Calculated properties

With PBEsol on HSE06 geometries, we obtain for Fe<sub>i</sub>–Ga<sub>Si</sub> in Si (+1 charge state, spin-2, near-Cs symmetry) a total net spin on iron atoms of 2.37 electrons, a total net spin on gallium atoms of 0.10 electrons and a total net spin on silicon atoms of 1.53 electrons.
Calculations on the Fe<sub>Hf</sub> defect in m-HfO<sub>2</sub> (q = +2, S = 3, approximate C1 symmetry) with DD-PBE0 on HSE06 geometries (remark: a lower, rearranged state exists) yield a total net spin on iron atoms of 3.58 electrons, a total net spin on hafnium atoms of -0.03 electrons and a total net spin on oxygen atoms of 2.45 electrons.